Ga1 Hf1 Nb1 Ti1 (P4mm, no. 99) by LDA → formation energy -0.3 eV atom⁻¹
Al6 Co2 Cu1 Rh2 Ru1 (Pmm2, no. 25) by HSE → formation energy -0.8 eV atom⁻¹
HgIn4P4Te (R3m) by LDA (remark: doubtful: it includes the strain energy of another functional's geometry) → formation energy -0.2 eV atom⁻¹
ZnHfO3 (Amm2) by GGA-PBEsol → formation energy -2.4 eV atom⁻¹
Cd1 S1 Zr3 (Cmcm, no. 63) by r2SCAN+D3(BJ)-ATM → formation energy -0.8 eV atom⁻¹
Ga2 Ti1 (Cmmm, no. 65) by vdW-DF3-opt1 (remark: doubtful: it includes the strain energy of another functional's geometry) → formation energy -0.5 eV atom⁻¹
Al6Ge5 (R-3c) by vdW-DF-cx (remark: doubtful: it includes the strain energy of another functional's geometry) → formation energy 0.0 eV atom⁻¹
Be1 P4 Si2 Zn1 (Ama2, no. 40) by GGA-PBEsol → formation energy -0.3 eV atom⁻¹